Computed values

Q: What does r2SCAN give for AlGeMgN$_{3}$ (Pna2$_{1}$)?
A: The crystallographic density D$_{x}$ is 4.07 g/cm3, the E$_{compound}$ − E$_{competing}$ phases is 4 meV per atom and the cohesive energy (E$_{coh}$) is 4.95 eV per atom.

Task: estimate the r2SCAN+U result for CuO$_{2}$Ti (C2/m).
Answer: crystallographic density D$_{x}$ 5.09 g/cm3, E$_{compound}$ − E$_{competing}$ phases 93 meV per atom and electronic DOS g(E$_{F}$) 0.10 per eV per atom

Task: estimate the r2SCAN+rVV10 result for CFGaO$_{3}$ (P2$_{1}$/c).
Answer: crystallographic density D$_{x}$ 3.56 g/cm3, E$_{compound}$ − E$_{competing}$ phases 4 meV per atom and cohesive energy (E$_{coh}$) 5.30 eV per atom

Task: estimate the r2SCAN+rVV10 result for AsSbSe$_{3}$ (P3$_{1}$).
Answer: crystallographic density D$_{x}$ 5.07 g/cm3, E$_{compound}$ − E$_{competing}$ phases 56 meV per atom and cohesive energy (E$_{coh}$) 2.95 eV per atom

Q: What does r2SCAN give for O$_{5}$Sc$_{2}$Sr$_{2}$ (Pnma)?
A: The crystallographic density D$_{x}$ is 4.42 g/cm3, the E$_{compound}$ − E$_{competing}$ phases is 62 meV per atom and the cohesive energy (E$_{coh}$) is 6.31 eV per atom.

Task: estimate the r2SCAN result for Al$_{4}$PdPt$_{6}$Y (P-6m2).
Answer: crystallographic density D$_{x}$ 12.68 g/cm3, E$_{compound}$ − E$_{competing}$ phases 101 meV per atom, cohesive energy (E$_{coh}$) 5.75 eV per atom and electronic DOS g(E$_{F}$) 0.27 per eV per atom

Task: estimate the r2SCAN result for BIr$_{2}$Sc$_{6}$ (P4/mmm).
Answer: crystallographic density D$_{x}$ 6.05 g/cm3, E$_{compound}$ − E$_{competing}$ phases 273 meV per atom, cohesive energy (E$_{coh}$) 5.46 eV per atom and electronic DOS g(E$_{F}$) 0.80 per eV per atom

Task: estimate the r2SCAN+rVV10 result for BiNbSbSe6 (C2).
Answer: crystallographic density D$_{x}$ 6.16 g/cm3, E$_{compound}$ − E$_{competing}$ phases 64 meV per atom, cohesive energy (E$_{coh}$) 3.64 eV per atom and electronic DOS g(E$_{F}$) 0.13 per eV per atom

Q: What does r2SCAN give for BaIrTe$_{3}$ (P4/nmm)?
A: The crystallographic density D$_{x}$ is 7.23 g/cm3, the E$_{compound}$ − E$_{competing}$ phases is 331 meV per atom, the cohesive energy (E$_{coh}$) is 3.92 eV per atom and the electronic DOS g(E$_{F}$) is 0.63 per eV per atom.

Task: estimate the r2SCAN result for Mn$_{2}$PtSrTe$_{6}$ (C2/m).
Answer: crystallographic density D$_{x}$ 6.38 g/cm3, E$_{compound}$ − E$_{competing}$ phases 211 meV per atom, cohesive energy (E$_{coh}$) 3.32 eV per atom and electronic DOS g(E$_{F}$) 0.38 per eV per atom

Q: What does r2SCAN+U+rVV10 give for VSbO4Se (P1)?
A: The crystallographic density D$_{x}$ is 5.39 g/cm3 and the E$_{compound}$ − E$_{competing}$ phases is 50 meV per atom.

Q: What does r2SCAN give for Ca$_{3}$GaLaSb$_{4}$ (Immm)?
A: The crystallographic density D$_{x}$ is 4.78 g/cm3, the cohesive energy (E$_{coh}$) is 3.64 eV per atom and the electronic DOS g(E$_{F}$) is 0.113 per eV per atom.

Task: estimate the r2SCAN+rVV10 result for monoclinic MnNH·NH3 (P2_1/c).
Answer: crystallographic density D$_{x}$ 2.33 g/cm3, E$_{compound}$ − E$_{competing}$ phases 48 meV per atom and cohesive energy (E$_{coh}$) 3.58 eV per atom

Task: estimate the r2SCAN result for B$_{2}$Mn$_{5}$Si (I4/mcm).
Answer: crystallographic density D$_{x}$ 6.64 g/cm3, E$_{compound}$ − E$_{competing}$ phases 28 meV per atom, cohesive energy (E$_{coh}$) 4.50 eV per atom and electronic DOS g(E$_{F}$) 0.52 per eV per atom

Q: What does r2SCAN+rVV10 give for GeHgSe (P2$_{1}$/m)?
A: The crystallographic density D$_{x}$ is 8.02 g/cm3, the E$_{compound}$ − E$_{competing}$ phases is 70 meV per atom, the cohesive energy (E$_{coh}$) is 2.60 eV per atom and the electronic DOS g(E$_{F}$) is 0.09 per eV per atom.

Q: What does r2SCAN give for Al$_{12}$O$_{33}$W$_{5}$ (C2/m)?
A: The crystallographic density D$_{x}$ is 6.01 g/cm3, the E$_{compound}$ − E$_{competing}$ phases is 56 meV per atom and the cohesive energy (E$_{coh}$) is 6.38 eV per atom.

Task: estimate the r2SCAN+rVV10 result for Y8C12N2(N2)7(CN2)12 (P3).
Answer: crystallographic density D$_{x}$ 2.34 g/cm3, E$_{compound}$ − E$_{competing}$ phases 136 meV per atom, cohesive energy (E$_{coh}$) 6.19 eV per atom and electronic DOS g(E$_{F}$) 0.06 per eV per atom

Q: What does r2SCAN+rVV10 give for Au$_{2}$LaSb$_{2}$ (P4/nmm)?
A: The crystallographic density D$_{x}$ is 10.28 g/cm3, the cohesive energy (E$_{coh}$) is 4.08 eV per atom and the electronic DOS g(E$_{F}$) is 0.384 per eV per atom.

Q: What does r2SCAN+rVV10 give for PdTa2O7 (Cmmm)?
A: The crystallographic density D$_{x}$ is 7.27 g/cm3, the E$_{compound}$ − E$_{competing}$ phases is 244 meV per atom, the cohesive energy (E$_{coh}$) is 6.21 eV per atom and the electronic DOS g(E$_{F}$) is 0.14 per eV per atom.

Task: estimate the r2SCAN result for ordered Ge$_{0.25}$Si$_{0.75}$ (R-3m).
Answer: crystallographic density D$_{x}$ 3.14 g/cm3, E$_{compound}$ − E$_{competing}$ phases 7 meV per atom and cohesive energy (E$_{coh}$) 4.46 eV per atom

Q: What does r2SCAN give for InS$_{5}$TaTl$_{2}$ (C2/m)?
A: The crystallographic density D$_{x}$ is 6.20 g/cm3, the E$_{compound}$ − E$_{competing}$ phases is 46 meV per atom and the cohesive energy (E$_{coh}$) is 4.06 eV per atom.

Task: estimate the r2SCAN+rVV10 result for InSc$_{3}$Se$_{4}$ (P4/mmm).
Answer: crystallographic density D$_{x}$ 4.61 g/cm3, E$_{compound}$ − E$_{competing}$ phases 328 meV per atom, cohesive energy (E$_{coh}$) 4.67 eV per atom and electronic DOS g(E$_{F}$) 0.34 per eV per atom

Q: What does r2SCAN give for Ga$_{2}$N$_{3}$Si (Pmn2$_{1}$)?
A: The crystallographic density D$_{x}$ is 4.99 g/cm3, the E$_{compound}$ − E$_{competing}$ phases is 121 meV per atom and the cohesive energy (E$_{coh}$) is 4.86 eV per atom.

Task: estimate the r2SCAN+U+rVV10 result for BiCuNi2O6 (Cmmm).
Answer: crystallographic density D$_{x}$ 7.45 g/cm3 and E$_{compound}$ − E$_{competing}$ phases 16 meV per atom

Task: estimate the r2SCAN+rVV10 result for P$_{22}$Pt$_{17}$ (C2/c) (ISPIN = 1).
Answer: crystallographic density D$_{x}$ 10.87 g/cm3, cohesive energy (E$_{coh}$) 5.31 eV per atom and electronic DOS g(E$_{F}$) 0.247 per eV per atom

Task: estimate the r2SCAN result for In3N (P3m1).
Answer: crystallographic density D$_{x}$ 7.05 g/cm3, cohesive energy (E$_{coh}$) 3.03 eV per atom and electronic DOS g(E$_{F}$) 0.21 per eV per atom

Q: What does r2SCAN give for Si$_{3}$W (I4/mmm)?
A: The crystallographic density D$_{x}$ is 7.71 g/cm3, the E$_{compound}$ − E$_{competing}$ phases is 128 meV per atom, the cohesive energy (E$_{coh}$) is 5.60 eV per atom and the electronic DOS g(E$_{F}$) is 0.18 per eV per atom.

Q: What does r2SCAN give for Ba$_{3}$Cu$_{2}$Ga (C2/m)?
A: The crystallographic density D$_{x}$ is 4.46 g/cm3, the cohesive energy (E$_{coh}$) is 2.96 eV per atom and the electronic DOS g(E$_{F}$) is 0.693 per eV per atom.

Task: estimate the r2SCAN result for LiAgGeO2 (P42/mnm).
Answer: crystallographic density D$_{x}$ 4.60 g/cm3, E$_{compound}$ − E$_{competing}$ phases 353 meV per atom and cohesive energy (E$_{coh}$) 4.00 eV per atom

Task: estimate the r2SCAN+U+rVV10 result for O$_{6}$Sn$_{2}$V (Pnma).
Answer: crystallographic density D$_{x}$ 6.10 g/cm3 and E$_{compound}$ − E$_{competing}$ phases 30 meV per atom

Task: estimate the r2SCAN+U result for O$_{3}$TiY (R-3).
Answer: crystallographic density D$_{x}$ 4.88 g/cm3 and E$_{compound}$ − E$_{competing}$ phases 107 meV per atom

Task: estimate the r2SCAN result for As$_{4}$CuGaGe$_{2}$ (I-4).
Answer: crystallographic density D$_{x}$ 5.42 g/cm3 and E$_{compound}$ − E$_{competing}$ phases -7 meV per atom